Calculated properties

With r²SCAN, we obtain for HfRh5Sc2Si2 (P4/mbm) a CIELAB lightness L* of 72, a CIE 1976 a* coordinate of 3, a CIELAB b* of 0.00 and a metric chroma C*ab of 3.
Calculations on HoPtSn (P-62m) with r²SCAN yield a CIELAB lightness L* of 76, a CIE 1976 a* coordinate of 1, a CIELAB b* of 7 and a metric chroma C*ab of 7.
With r²SCAN+rVV10, we obtain for H3O7UV (P2_1/c) a stiffness coefficient c46 of -6.8 GPa.
With r²SCAN, we obtain for Au9Zr (C2/m) a real part of the dielectric function at 633 nm of -6.0 and an ε2 at 633 nm of 21.